Crystal  Space group  Case  Method  Remark  Result
H-abstraction step of adsorbed Mo((CH3)3CN)2(N(CH3)2)2 on Mo(110) at an Al areal density of 14.3 nm⁻², yielding Mo(CH3C(CH2)(CH3)N)((CH3)3CN)(N(CH3)2)2* and H*  -  1.75 nm² cell  harmonic transition-state theory on RPBE//rev-vdW-DF2  may be too fast, as any rise to the separated fragments isn't counted  log10 of the reaction probability per gas-surface collision at 300 °C -32.0
diamond cubic silicon  -  Zn substitutional neighboring a Si interstitial, net spin 0 μB at charge +2 and 1 μB at charge +1  HSE  it has rearranged away from the named sites  transition level ε(+2/+1) measured from the VBM 0.32 eV; transition level ε(+2/+1) measured down from the CBM 0.82 eV
clean Rh(111)  -  band of the Rh-O stretch of O bonded to Mo and Rh (2 modes per cell) at the reacting site after the step MoO2Cl2 → MoO2Cl* + Cl*, 1.0 nm² cell  GGA-PBEsol  not checked against measurements; the product may have lower forms  IR intensity per cell from the dynamic dipole normal to the surface 1.2 km/mol
freestanding (100)-oriented antipolar Pbca ZrO2 thin film with a thickness of 6 cation layers  -  indexed on a 10.1 × 5.3 × 5.1 Å cell, at -1.5% biaxial strain, bare  PBEsol on r2SCAN+rVV10 geometries  not checked against measurements; it may have no barrier to the lower form; only metastable  specific surface energy (mean of both faces, relative to the equally strained crystal) 1.81 J m-2; formation energy from unstrained monoclinic (P21/c) bulk 542.1 meV per cation; abs(E_vac(top face) − E_vac(bottom face)) 0.00 eV
gallium aluminum phosphide (GaAl3P4)  P-43m  Si-for-P substitution, an ordered alloy, in the growth that favours it most, with chemical potentials relative to the elements of 0 eV for Si and -1.05 eV for P  r2SCAN with HSE06 band edges  the defect may not keep this charge in a larger cell; not checked against measurements  defect formation energy at the valence band maximum (q = +2) 1.88 eV
pristine RuAl (110) facet  -  surface Al atom (bonded to 6 Ru and 3 Al, and to C and 2 Co of the adsorbate; level with the adsorbate-free surface's top heavy atom) beside intact adsorbed dicobalt hexacarbonyl tert-butylacetylene, coverage 1.00 per nm²  r2SCAN ΔSCF on r2SCAN+rVV10 geometries  its lab check passed, but had no case like this; partly dissociated, with a bond stretched by over 18%; its calibration, in a metal, may not carry over; at best metastable, as a reacted form is lower  Al 2p3/2 core-level binding energy (CLBE, Fermi-level reference, aligned to one measured peak) 72.11 eV
dimerized (100) face of Si0.5Ge0.5, each dimer carrying OH on its silicon atom and H on its germanium atom, with the OH groups zigzagging from side to side along the row  -  Zn atom (in C2H5Zn; bonded to C, and to O and Ge of the surface) of reacted ZnEt2 (split into C2H5Zn (on Ge and O) and C2H5 (on Si)), coverage 0.82 per nm²  PBEsol ΔSCF on r2SCAN+rVV10 geometries  its lab check passed, but had no case like this; one random arrangement of the alloy; its calibration, in a metal, may not carry over; other products may be lower  EB(Zn 2p3/2) (adsorbate-free surface E_vac = 0, calibrated to one experimental line) 1026.34 eV
monoclinic gallium oxide  -  S-for-O substitution neighboring a Zn-for-Ga substitution, charge -1, on the O site with 3 Ga at 1.84 to 1.94 Å and the Ga site with 4 O at 1.84 to 1.87 Å  r²SCAN  -  avg. Bader charge (3 O sites, 2.4 Å from defect center) -1.29 e; avg. Bader charge (2 Ga sites, 2.9 Å from defect center) 1.87 e; avg. Bader charge (2 O sites, 3.0 Å from defect center) -1.30 e; avg. Bader charge (2 Ga sites, 3.1 Å from defect center) 1.91 e; avg. Bader charge (2 Ga sites, 3.7 Å from defect center) 1.91 e; avg. Bader charge (3 O sites, 3.8 Å from defect center) -1.31 e
CoSi2(111) (bare, Si-Co-Si termination)  -  surface Si atom (bonded to 3 Co and 3 Si, and to O of the adsorbate; 0.1 Å below the adsorbate-free surface's top heavy atom) beside intact adsorbed tBuOH, coverage 0.91 per nm²  r2SCAN on r2SCAN+rVV10 geometries  -  ground-state q_Bader(Si) 0.89 e; final-state Bader charge of Si, including the core-hole charge 0.07 e
cubic diamond (carbon)  -  Mg substitutional neighboring a C interstitial, charge -1, spin 1/2, about Cs symmetry, nucleus: C with 4 C at 1.49 to 1.56 Å, 2.25 Å from the atom with the most spin, mean of 2 alike  HSE  -  ¹³C hyperfine tensor eigenvalue with the smallest absolute value 30.0 MHz; A(¹³C) principal value (second largest in magnitude) 30.7 MHz; largest-magnitude principal value of the ¹³C hyperfine tensor 41.4 MHz; core-polarization contribution to the ¹³C isotropic hyperfine coupling constant -2.81 MHz
clean Ru(0001)  -  surface Ru atom (bonded to 9 Ru, and to Si of the adsorbate; level with the adsorbate-free surface's top heavy atom) beside the adsorbed product of the step SiCl4 → SiCl3* + Cl*, coverage 0.99 per nm²  r2SCAN+rVV10  the product may have lower forms  shortest Ru–Ru bond 2.60 Å; longest Ru-Ru bond distance 2.74 Å; bond length between surface Ru and adsorbate Si 2.28 Å
amorphous InGaZnO4 with 6.9 OH per nm²  -  band of the bend of OH bonded to Al and In (the higher in wavenumber of 2 such; one mode per cell) at the reacting site before the step O-H* + O-AlCl2* → (O)2AlCl* + HCl (earlier: AlCl3 monomer binds at O-H and loses Cl as HCl), 1.2 nm² cell  rev-vdW-DF2  such values missed their lab check in r2SCAN+rVV10; one small patch, and a learned potential made the glass; other bonds also changed, which the equation doesn't show  harmonic frequency 1169 cm^-1